Relaxed structures from a DFT study of interstitial O in amorphous In-Zn oxide (In:Zn = 2:1)

They can include metastable forms and reference structures, such as a clean host or a free molecule. Learned potentials proposed many of the starting structures, and made any amorphous part.

A periodic cell (In48O97Zn24, charge -1, net moment 1 μB), relaxed in r2SCAN:
169
Lattice="13.0218 0 0 0 13.0218 0 0 0 13.0218" pbc="T T T"
In 0.816 1.643 0.104
O 5.28 2.112 0.201
O 3.7 4.983 0.26
O 2.09 7.548 0.284
In 12.934 7.61 0.294
Zn 3.427 8.986 0.441
O 2.873 0.941 0.508
O 10.84 7.999 0.547
O 2.493 10.656 0.518
Zn 9.83 6.281 0.784
Zn 12.753 4.661 0.86
In 5.555 6.006 0.933
Zn 7.274 8.875 0.93
O 0.448 12.752 0.927
In 7.155 2.673 0.997
O 10.832 4.386 1.048
O 6.472 12.287 1.123
O 7.468 6.988 1.224
O 5.239 9.409 1.264
O 0.778 3.198 1.447
O 10.316 0.09 1.473
O 11.581 10.334 1.526
In 8.511 11.864 1.518
In 2.424 12.239 1.807
O 0.255 6.326 1.943
In 4.027 2.01 1.955
O 8.495 9.85 2.167
In 2.323 6.882 2.282
In 12.105 12.12 2.391
O 8.602 2.872 2.483
In 10.486 8.757 2.532
O 4.376 6.685 2.616
O 9.993 6.488 2.697
O 6 1.925 2.814
O 6.418 4.839 2.819
O 2.657 8.913 2.914
O 3.229 3.597 3.012
O 3.768 0.114 3.095
Zn 9.585 1.091 3.066
In 10.313 4.176 3.103
In 5.937 12.759 3.171
In 7.92 6.423 3.25
In 4.784 8.798 3.289
O 1.069 11.592 3.341
O 8.097 12.83 3.392
In 1.216 3.433 3.624
O 12.333 8.543 3.699
O 1.037 1.355 3.811
In 4.589 4.872 3.844
O 5.791 10.652 3.826
O 12.311 4.452 4
In 12.674 6.5 3.971
O 6.753 8.004 3.974
O 10.584 2.353 4.149
In 7.261 3.216 4.128
In 1.076 9.695 4.115
O 11.286 12.828 4.075
O 1.791 6.352 4.239
In 7.852 9.936 4.307
O 9.569 8.706 4.396
Zn 12.304 1.403 4.535
O 8.745 4.852 4.467
Zn 2.246 0.017 4.633
O 5.41 3.428 5.337
O 4.313 8.786 5.425
O 5.785 12.874 5.351
O 4.707 6.135 5.483
O 8.945 11.319 5.526
Zn 10.88 11.796 5.644
Zn 7.807 13.002 5.622
O 8.041 2.003 5.677
O 1.488 4.02 5.668
In 11.159 8.673 5.742
O 11.465 6.567 5.756
In 4.827 10.901 5.816
Zn 4.936 1.551 5.918
In 2.797 7.274 5.856
O 1.269 8.681 5.928
O 12.28 10.45 5.851
O 2.689 11.428 5.872
In 6.163 7.724 6.016
O 3.043 1.13 6.098
Zn 9.52 5.847 6.07
In 10.121 2.277 6.236
O 12.324 2.358 6.297
In 12.552 4.517 6.42
O 6.791 9.755 6.382
O 7.747 6.473 6.569
Zn 2.07 2.619 6.802
O 10.741 0.281 6.862
O 10.435 4.311 6.944
In 4.834 4.744 7.017
In 1.027 10.39 7.173
O 9.806 8.917 7.336
Zn 12.695 0.949 7.532
Zn 7.338 2.539 7.505
In 8.433 10.598 7.481
Zn 2.842 12.768 7.455
O 3.105 6.205 7.634
O 5.713 1.541 7.745
O 7.886 12.716 7.654
O 0.891 12.447 7.876
O 3.6 3.404 7.966
O 4.79 11.112 7.959
O 5.609 7.566 8.119
O 9.135 2.27 8.227
O 6.439 4.268 8.298
O 0.286 5.15 8.257
O 1.173 2.264 8.576
In 7.269 6.265 8.61
Zn 5.762 9.463 8.58
In 9.746 0.223 8.726
O 2.356 9.399 8.651
In 6.054 12.696 8.733
O 12.609 10.255 8.878
In 9.735 4.145 8.982
In 2.226 4.622 8.954
O 9.312 6.168 9.079
In 10.8 9.207 9.094
O 9.797 11.106 9.101
Zn 5.032 2.608 9.211
In 3.591 7.435 9.288
O 7.07 10.681 9.293
O 3.566 12.999 9.258
O 11.761 0.851 9.355
Zn 2.447 1.459 9.84
In 12.967 12.202 9.836
O 11.998 7.689 9.854
In 3.504 10.916 9.897
In 0.756 8.944 10.088
In 12.669 5.775 10.17
O 4.582 9.051 10.223
In 12.801 2.513 10.275
O 11.339 4.059 10.33
O 3.778 5.508 10.303
O 1.683 7.111 10.335
O 6.211 0.981 10.416
O 8.488 3.592 10.634
O 9.042 0.165 10.704
O 7.167 6.875 10.663
O 1.54 11.024 10.684
O 3.904 2.48 10.795
O 1.212 4.147 10.754
Zn 9.292 7.155 10.794
In 8.409 10.887 10.847
O 9.693 9.051 10.941
Zn 7.88 1.745 10.965
O 1.037 0.954 11.128
Zn 6.037 8.311 11.341
Zn 7.602 5.136 11.507
O 4.571 11.712 11.608
O 11.869 11.79 11.678
In 4.58 0.716 11.832
In 2.329 5.789 11.918
Zn 4.613 3.77 12.092
O 9.446 5.69 12.074
O 12.924 9.275 12.098
O 11.727 2.033 12.233
In 10.153 3.592 12.21
O 7.049 9.761 12.19
O 0.005 5.826 12.295
In 10.414 0.313 12.356
In 10.882 9.915 12.537
In 0.729 11.153 12.583
O 9.331 11.359 12.668
O 8.743 1.992 12.773
O 6.446 4.422 12.832
O 4.851 7.68 12.777
Zn 5.669 10.964 12.988

A periodic cell (In48O97Zn24, charge -1, net moment 1 μB), relaxed in HSE06:
169
Lattice="13.0218 0 0 0 13.0218 0 0 0 13.0218" pbc="T T T"
In 0.801 1.654 0.138
O 5.275 2.062 0.22
O 3.695 4.998 0.213
O 2.097 7.534 0.287
In 12.959 7.604 0.275
O 10.877 7.992 0.547
O 2.826 0.976 0.581
Zn 3.354 9.027 0.557
O 2.44 10.704 0.558
Zn 9.886 6.27 0.77
Zn 12.747 4.677 0.87
In 5.535 5.999 0.918
Zn 7.256 8.871 0.931
O 0.399 12.764 0.931
In 7.151 2.656 1.01
O 10.824 4.382 1.055
O 6.485 12.259 1.138
O 7.409 6.98 1.221
O 5.218 9.37 1.257
O 10.301 0.071 1.461
O 0.747 3.202 1.471
O 11.532 10.331 1.533
In 8.514 11.84 1.507
In 2.372 12.285 1.834
O 0.264 6.339 1.94
In 4.033 1.98 1.988
O 8.487 9.839 2.165
In 2.33 6.851 2.273
In 12.081 12.095 2.39
O 8.594 2.864 2.492
In 10.484 8.74 2.53
O 4.372 6.652 2.606
O 9.955 6.51 2.681
O 6.004 1.911 2.818
O 6.417 4.818 2.827
O 2.689 8.89 2.866
O 3.232 3.585 3.017
O 3.779 0.087 3.103
Zn 9.583 1.079 3.062
In 10.309 4.161 3.105
In 7.898 6.402 3.215
In 5.954 12.74 3.172
In 4.819 8.786 3.281
O 1.037 11.558 3.327
O 8.103 12.807 3.381
In 1.211 3.413 3.621
O 12.342 8.532 3.687
O 1.05 1.344 3.837
In 4.598 4.853 3.838
O 5.814 10.642 3.843
O 12.302 4.46 3.979
In 12.681 6.498 3.968
O 6.774 7.991 3.979
In 7.268 3.211 4.13
In 1.091 9.66 4.05
O 11.291 12.817 4.07
O 10.582 2.346 4.152
O 1.785 6.392 4.236
In 7.863 9.937 4.306
O 8.746 4.854 4.443
O 9.592 8.748 4.391
Zn 12.303 1.386 4.542
Zn 2.298 0.038 4.662
O 5.424 3.434 5.341
O 5.793 12.878 5.347
O 4.338 8.787 5.399
O 4.708 6.137 5.457
O 8.932 11.313 5.539
O 1.455 4.019 5.646
Zn 10.874 11.797 5.649
Zn 7.808 12.999 5.63
O 8.048 2.01 5.679
O 11.467 6.573 5.739
In 11.147 8.666 5.748
In 2.813 7.307 5.822
In 4.842 10.905 5.814
Zn 4.953 1.552 5.944
O 1.321 8.741 5.885
O 12.246 10.427 5.894
O 2.728 11.454 5.88
In 6.179 7.723 6.013
O 3.06 1.154 6.135
Zn 9.505 5.827 6.064
In 10.127 2.275 6.238
O 12.319 2.358 6.297
In 12.54 4.513 6.413
O 6.796 9.745 6.394
O 7.727 6.446 6.58
Zn 2.059 2.639 6.804
O 10.739 0.291 6.868
O 10.436 4.304 6.945
In 4.835 4.777 6.989
In 1.019 10.4 7.153
O 9.807 8.915 7.349
Zn 7.349 2.527 7.509
In 8.439 10.595 7.486
Zn 2.848 12.77 7.474
Zn 12.707 0.967 7.553
O 3.091 6.268 7.597
O 7.898 12.717 7.667
O 5.717 1.551 7.79
O 3.574 3.475 7.938
O 0.887 12.432 7.868
O 4.811 11.146 7.953
O 5.614 7.569 8.102
O 9.147 2.275 8.227
O 0.273 5.171 8.235
O 6.395 4.275 8.301
O 1.174 2.252 8.581
In 7.247 6.259 8.615
Zn 5.765 9.48 8.554
In 9.761 0.22 8.727
O 2.34 9.432 8.654
In 6.078 12.693 8.735
In 2.215 4.7 8.916
O 12.604 10.248 8.88
In 9.745 4.137 8.992
O 9.277 6.138 9.082
In 10.801 9.205 9.094
O 9.801 11.104 9.1
Zn 5.01 2.718 9.159
In 3.568 7.483 9.254
O 7.097 10.664 9.29
O 3.549 12.991 9.29
O 11.784 0.843 9.365
O 11.999 7.689 9.85
In 12.954 12.181 9.815
Zn 2.454 1.476 9.867
In 3.494 10.928 9.912
In 0.742 8.962 10.091
O 3.751 5.571 10.24
In 12.67 5.78 10.162
O 4.583 9.069 10.189
In 12.814 2.52 10.281
O 11.352 4.057 10.324
O 1.675 7.15 10.33
O 6.287 0.841 10.467
O 8.495 3.577 10.635
O 9.108 0.172 10.709
O 1.222 4.186 10.708
O 7.149 6.853 10.663
O 1.525 11.043 10.685
O 3.982 2.464 10.779
Zn 9.268 7.141 10.791
In 8.424 10.871 10.843
O 9.706 9.04 10.94
Zn 7.912 1.719 10.974
O 1.047 1.02 11.169
Zn 6.03 8.322 11.321
Zn 7.598 5.115 11.523
O 4.51 11.701 11.658
O 11.877 11.787 11.672
In 4.645 0.693 11.799
In 2.341 5.81 11.874
O 9.439 5.673 12.076
O 12.933 9.289 12.112
O 11.709 2.04 12.235
In 10.145 3.579 12.214
Zn 4.611 3.707 12.155
O 7.046 9.759 12.184
O 0.017 5.825 12.286
In 10.44 0.299 12.359
In 10.888 9.903 12.539
In 0.722 11.182 12.576
O 9.339 11.341 12.655
O 8.732 2.005 12.789
O 4.839 7.691 12.777
O 6.439 4.397 12.856
Zn 5.661 10.947 12.998

A periodic cell (In48O97Zn24, charge -2), relaxed in r2SCAN:
169
Lattice="13.0218 0 0 0 13.0218 0 0 0 13.0218" pbc="T T T"
Zn 5.665 10.978 0.022
In 0.829 1.629 0.092
O 5.303 2.033 0.224
In 12.94 7.554 0.221
O 3.729 4.897 0.3
O 2.076 7.604 0.308
Zn 3.565 8.973 0.39
O 2.88 0.928 0.512
O 2.49 10.594 0.545
O 10.85 8.025 0.562
Zn 12.779 4.618 0.791
Zn 10.021 6.231 0.754
In 5.543 6.025 0.906
O 0.471 12.732 0.914
In 7.175 2.639 1.006
Zn 7.191 8.913 0.971
O 10.827 4.324 1.075
O 6.507 12.326 1.134
O 7.385 7.027 1.222
O 5.225 9.489 1.326
O 10.319 0.096 1.472
O 0.761 3.169 1.453
O 11.574 10.358 1.534
In 8.527 11.865 1.525
In 2.446 12.203 1.798
O 0.261 6.303 1.901
In 4.025 1.985 1.972
O 8.487 9.857 2.176
In 2.289 6.945 2.302
In 12.12 12.143 2.383
O 8.592 2.842 2.511
In 10.476 8.768 2.526
O 4.35 6.709 2.592
O 10.007 6.493 2.679
O 5.994 1.926 2.835
O 6.416 4.846 2.828
O 3.229 3.57 3.027
O 2.634 8.918 3.033
O 3.773 0.089 3.099
Zn 9.592 1.077 3.09
In 10.301 4.151 3.108
In 7.922 6.431 3.2
In 5.954 12.764 3.187
In 4.786 8.849 3.283
O 1.069 11.613 3.341
O 8.112 12.818 3.417
In 1.208 3.442 3.617
O 12.322 8.532 3.692
O 1.034 1.362 3.831
In 4.573 4.889 3.813
In 12.627 6.48 3.917
O 5.825 10.682 3.886
O 12.295 4.436 3.995
O 6.767 8.017 3.967
In 7.243 3.235 4.14
In 1.021 9.728 4.14
O 11.292 12.836 4.071
O 10.578 2.345 4.174
O 1.751 6.324 4.224
In 7.863 9.944 4.318
O 8.739 4.869 4.448
O 9.579 8.717 4.401
Zn 2.251 0.029 4.639
Zn 12.306 1.412 4.558
O 5.388 3.45 5.345
O 4.699 6.154 5.447
O 4.331 8.806 5.432
O 5.787 12.908 5.371
O 8.952 11.322 5.541
Zn 10.882 11.802 5.636
Zn 7.809 13.011 5.634
O 8.031 2.019 5.685
O 1.472 4.016 5.661
O 11.46 6.556 5.737
In 11.176 8.663 5.739
In 2.783 7.306 5.777
O 12.29 10.458 5.816
In 4.829 10.923 5.825
Zn 4.934 1.577 5.936
O 1.243 8.688 5.94
O 2.69 11.442 5.879
In 6.175 7.72 5.993
O 3.044 1.144 6.114
Zn 9.51 5.847 6.059
In 10.118 2.278 6.255
O 12.312 2.367 6.319
In 12.552 4.535 6.432
O 6.806 9.743 6.425
O 7.742 6.459 6.58
Zn 2.06 2.639 6.816
O 10.748 0.274 6.869
O 10.421 4.318 6.942
In 4.779 4.781 7.002
In 1.023 10.401 7.173
O 9.841 8.922 7.336
Zn 12.711 0.954 7.548
Zn 7.331 2.547 7.508
In 8.459 10.597 7.494
Zn 2.849 12.783 7.471
O 3.049 6.232 7.556
O 7.897 12.721 7.658
O 5.7 1.565 7.779
O 0.903 12.439 7.884
O 3.558 3.444 7.98
O 4.796 11.139 7.955
O 5.608 7.569 8.082
O 9.128 2.263 8.229
O 6.392 4.269 8.284
O 0.281 5.159 8.27
Zn 5.798 9.481 8.539
O 1.169 2.211 8.559
In 7.245 6.254 8.619
O 2.36 9.394 8.625
In 9.759 0.211 8.737
In 6.065 12.711 8.736
O 12.617 10.262 8.879
In 9.71 4.151 8.977
In 2.216 4.68 9.015
O 9.293 6.176 9.089
In 3.591 7.52 9.126
In 10.821 9.178 9.109
O 9.805 11.086 9.123
Zn 5.032 2.713 9.195
O 7.08 10.694 9.292
O 3.572 12.999 9.287
O 11.767 0.831 9.365
Zn 2.461 1.481 9.84
O 12.081 7.665 9.768
In 3.523 10.921 9.907
In 12.991 12.2 9.855
O 3.894 5.569 10.111
In 0.774 8.929 10.072
In 12.686 5.73 10.23
O 4.599 9.076 10.161
In 12.805 2.508 10.267
O 11.297 4.008 10.305
O 1.769 7.131 10.408
O 6.242 0.911 10.455
O 8.441 3.589 10.613
O 9.062 0.163 10.71
O 1.139 4.138 10.749
O 7.151 6.856 10.665
O 1.558 10.995 10.689
O 3.943 2.482 10.791
Zn 9.243 7.131 10.828
O 9.704 9.017 10.945
In 8.396 10.851 10.863
Zn 7.891 1.736 10.964
O 1.056 0.935 11.119
Zn 5.978 8.274 11.353
Zn 7.563 5.112 11.52
O 4.542 11.682 11.655
O 11.886 11.779 11.693
In 4.589 0.684 11.809
In 2.976 6.216 11.908
O 9.39 5.662 12.105
O 12.912 9.254 12.07
O 11.746 2.021 12.236
In 10.166 3.599 12.195
Zn 4.63 3.651 12.194
O 7.006 9.737 12.188
O 12.519 5.807 12.303
In 10.428 0.311 12.352
O 4.665 7.452 12.541
In 10.887 9.913 12.543
In 0.745 11.106 12.594
O 9.329 11.347 12.667
O 8.765 1.995 12.767
O 6.452 4.376 12.868

A periodic cell (In48O97Zn24, charge -2), relaxed in HSE06:
169
Lattice="13.0218 0 0 0 13.0218 0 0 0 13.0218" pbc="T T T"
Zn 5.67 10.977 0.023
In 0.817 1.625 0.122
O 5.29 2.009 0.234
In 12.955 7.548 0.21
O 3.717 4.922 0.257
O 2.079 7.601 0.316
Zn 3.54 8.993 0.431
O 2.842 0.946 0.576
O 10.878 8.02 0.564
O 2.457 10.612 0.577
Zn 10.042 6.23 0.74
Zn 12.767 4.631 0.815
In 5.515 6.03 0.883
O 0.437 12.728 0.917
In 7.161 2.643 1.012
Zn 7.177 8.914 0.977
O 10.814 4.327 1.08
O 6.524 12.307 1.146
O 7.333 7.022 1.218
O 5.214 9.49 1.341
O 10.308 0.08 1.457
O 0.739 3.167 1.465
O 11.526 10.352 1.546
In 8.536 11.845 1.517
In 2.413 12.222 1.816
O 0.271 6.32 1.905
In 4.028 1.958 1.996
O 8.481 9.85 2.177
In 2.294 6.941 2.301
In 12.102 12.118 2.382
O 8.578 2.842 2.513
In 10.473 8.746 2.526
O 4.345 6.689 2.582
O 9.952 6.513 2.658
O 5.994 1.913 2.833
O 6.41 4.828 2.837
O 3.231 3.559 3.029
O 2.655 8.902 3.031
O 3.783 0.063 3.102
Zn 9.586 1.076 3.075
In 10.293 4.145 3.108
In 7.891 6.413 3.172
In 5.971 12.751 3.187
In 4.804 8.845 3.289
O 1.045 11.584 3.329
O 8.118 12.803 3.405
In 1.202 3.421 3.611
O 12.329 8.517 3.689
In 4.575 4.878 3.804
O 1.041 1.355 3.855
In 12.652 6.476 3.927
O 5.843 10.676 3.903
O 12.288 4.444 3.965
O 6.778 8.009 3.971
In 7.244 3.231 4.138
In 1.024 9.706 4.108
O 11.297 12.828 4.062
O 10.569 2.343 4.173
O 1.757 6.354 4.228
In 7.873 9.943 4.318
O 8.736 4.87 4.428
O 9.599 8.753 4.398
Zn 12.3 1.402 4.562
Zn 2.293 0.046 4.658
O 5.394 3.456 5.346
O 4.699 6.158 5.424
O 4.354 8.81 5.424
O 5.795 12.912 5.366
O 1.434 4.011 5.642
O 8.944 11.315 5.55
Zn 10.88 11.802 5.634
Zn 7.811 13.007 5.639
O 8.034 2.026 5.684
O 11.466 6.558 5.724
In 11.17 8.656 5.739
In 2.8 7.336 5.755
O 12.273 10.437 5.841
In 4.842 10.931 5.826
O 1.285 8.732 5.918
O 2.723 11.463 5.886
Zn 4.947 1.578 5.958
Zn 9.499 5.827 6.05
In 6.189 7.723 5.992
O 3.057 1.164 6.141
In 10.12 2.274 6.253
O 12.302 2.366 6.321
In 12.537 4.528 6.432
O 6.818 9.735 6.435
O 7.733 6.454 6.586
Zn 2.045 2.653 6.818
O 10.744 0.279 6.872
O 10.42 4.31 6.943
In 4.772 4.809 6.975
In 1.017 10.407 7.166
O 9.857 8.924 7.348
Zn 7.336 2.543 7.508
O 3.047 6.283 7.532
In 8.471 10.592 7.497
Zn 2.848 12.786 7.483
Zn 12.714 0.962 7.565
O 7.911 12.718 7.668
O 5.706 1.571 7.82
O 4.822 11.169 7.949
O 0.898 12.422 7.881
O 3.53 3.508 7.957
O 5.612 7.571 8.071
O 9.137 2.263 8.223
O 6.359 4.287 8.269
O 0.268 5.184 8.252
Zn 5.805 9.495 8.518
O 1.168 2.192 8.562
In 7.231 6.252 8.615
O 2.35 9.423 8.629
In 9.773 0.207 8.737
In 6.094 12.705 8.736
O 12.619 10.255 8.886
In 9.712 4.137 8.984
In 2.201 4.747 8.991
Zn 4.996 2.796 9.146
O 9.267 6.144 9.087
In 3.585 7.556 9.103
In 10.83 9.178 9.113
O 9.811 11.083 9.123
O 7.113 10.673 9.288
O 3.555 12.986 9.309
O 11.787 0.819 9.374
O 12.089 7.663 9.772
In 12.988 12.184 9.847
Zn 2.46 1.485 9.864
In 3.518 10.931 9.919
O 3.874 5.609 10.079
In 0.77 8.939 10.077
O 4.602 9.095 10.133
In 12.667 5.723 10.225
In 12.812 2.507 10.274
O 11.295 3.997 10.305
O 1.789 7.173 10.404
O 6.314 0.772 10.505
O 8.434 3.574 10.604
O 9.128 0.179 10.714
O 1.129 4.154 10.697
O 7.14 6.84 10.657
O 1.551 11.005 10.693
O 4.004 2.459 10.775
Zn 9.226 7.116 10.818
O 9.72 9.006 10.944
In 8.412 10.827 10.86
Zn 7.917 1.713 10.974
O 1.057 0.977 11.153
Zn 5.972 8.279 11.339
Zn 7.563 5.093 11.528
O 4.49 11.68 11.697
O 11.898 11.77 11.693
In 4.647 0.669 11.786
In 2.996 6.261 11.884
O 9.389 5.645 12.101
O 12.919 9.259 12.084
O 11.731 2.023 12.241
Zn 4.613 3.626 12.22
In 10.157 3.586 12.202
O 7.004 9.737 12.185
O 12.542 5.806 12.298
In 10.456 0.295 12.352
O 4.659 7.475 12.537
In 10.895 9.902 12.549
In 0.747 11.115 12.591
O 9.336 11.329 12.653
O 8.748 2.019 12.782
O 6.437 4.37 12.881
